* orthorhombic CuPtO2 (space group Pmmm): r2SCAN+U C_abs/V of a small sphere in water (400–700 nm) 28 μm²/μm³, C_abs/V of a small sphere in water (700–1350 nm) 4.4 μm²/μm³
* Sr2CaTeO6 (space group P21/c): r²SCAN Pugh ratio (K/G) 1.87, compressional wave velocity 6.30 km s⁻¹, v_t 3.52 km s⁻¹, average sound velocity 3.91 km s⁻¹, Debye characteristic temperature 484 K, minimum lattice thermal conductivity κ_min 1.3 W/(m·K)
* orthorhombic ZrGeTe3 (space group Pnma): HSE theoretical min. direct gap 0.41 eV, theoretical E_g^SOC 0.26 eV, theoretical direct gap E_g,dir with spin-orbit coupling included 0.26 eV
* monoclinic NaTl2YF6 (space group C2/m): r²SCAN theoretical min. direct gap 4.78 eV, theoretical E_g^SOC 4.53 eV